Computed values

[WC] Au2Sb (Fm-3m): DOS within ~0.2 eV of EF = 0.329 states/eV per atom, average vF = 8.530 10⁵ m/s
[r2SCAN meta-GGA] C1 Ge1 V2 (P63/mmc): DOS within ~0.2 eV of EF = 0.605 states/eV per atom
[HSE12s+SOC] Ge1 La1 P1 Pd1 (P4/nmm): DOS within ~0.2 eV of EF = 0.355 states/eV per atom
[SCAN] Cu1 V1 (Pm-3m): DOS within ~0.2 eV of EF = 0.679 states/eV per atom, average vF = 2.083 10⁵ m/s
[HSEsol] Fe2 Si2 Y1 (I4/mmm): DOS within ~0.2 eV of EF = 0.441 states/eV per atom
[rev-vdW-DF2] Ga2 La1 Si2 Y1 (P-3m1), in the LaYGa2Al2 lattice: DOS within ~0.2 eV of EF = 0.344 states/eV per atom
[r²SCAN+D3(BJ)] Hf2 S4 Se1 Sn1 Te1 (Cm), +1.12% shear deformation between [100] and [010]: DOS within ~0.2 eV of EF = 0.224 states/eV per atom, E_strain = 1.372 meV/atom, shearing stress = 0.122 GPa
[r²SCAN-L] Co1 Ge2 Ir1 Lu1 (I-4m2), in the LaCoIrGe2 lattice: DOS within ~0.2 eV of EF = 0.475 states/eV per atom
[DFT-LDA] Se1 Te1 Y2 (R3m): DOS within ~0.2 eV of EF = 0.216 states/eV per atom
[AM05] MnNi2Al (Fm-3m): DOS within ~0.2 eV of EF = 0.682 states/eV per atom, average vF = 4.214 10⁵ m/s, DOS spin polarization near EF = -32.20 %, largest on-site spin moment = 3.237 μ_B
[HISS] Cd1 Hf1 Sc4 (P4/mmm): DOS within ~0.2 eV of EF = 0.918 states/eV per atom
[mTASK] Cr1 Hf2 Pd1 (Fm-3m): DOS within ~0.2 eV of EF = 0.453 states/eV per atom, average vF = 3.393 10⁵ m/s